[harmonic transition-state theory on RPBE//rev-vdW-DF2] MoBr4* + Al* → MoBr3* + AlBr* on Mo(110) (remark: close to its periodic image, so may depend on the cell's size; a reactant or product has no intact minimum; further bonds break past the saddle): log10(kf/s⁻¹) at 200 °C, per site at unit coverages = 8.0, log10(kf/s⁻¹) at 300 °C, per site at unit coverages = 8.8, log10(kf/s⁻¹) at 400 °C, per site at unit coverages = 9.4